DFT results

cadmium orthotellurate (Cd3TeO6) [R-3] by r2SCAN+SOC (remark: The undoped crystal's own electrons and holes change the coefficient by 10 μV/K or more up to 10¹⁸ per cm³ at 900 K, and the second set's often at heavier doping and lower temperature too. Those values hang on the gap, and on giving electrons and holes the same relaxation time. r2SCAN usually makes a gap too narrow. HSE06 gives these bands a gap of 2.44 eV) => equilibrium electron-hole pair density of the undoped crystal at 900 K 3.3e+16 cm⁻³
AgInO(SeO4) [C2/c], holes by HSE06+SOC => (PF/τ)_max (300 K) 5.7 ×10¹⁰ W/(m K² s), (PF/τ)_max (600 K) 8.6 ×10¹⁰ W/(m K² s), (PF/τ)_max (900 K) 10 ×10¹⁰ W/(m K² s)
molybdenum trichloride (MoCl3) [P-31c], at 300 K by r2SCAN+U+rVV10 => lattice thermal conductivity κL 3.4 W/m-K, lattice contribution to thermal conductivity in the isotopically pure limit 3.5 W/m-K, polycrystalline lattice thermal conductivity (100 nm grain size) 2.6 W/m-K, lattice heat diffusivity 2.2 mm²/s, volumetric heat capacity at constant volume 1.57 MJ/(m³ K), heat-capacity-weighted phonon–phonon linewidth in per cent of frequency 1.2
Sr4PdO6 [R-3c], O 1s level, reference: IrO2, in space group 136 by DFT (r2SCAN) => BE relative to the VBM 527.92 eV, chemical shift of the core level -2.08 eV, initial-state shift -3.12 eV, final-state contribution to the core-level shift 1.04 eV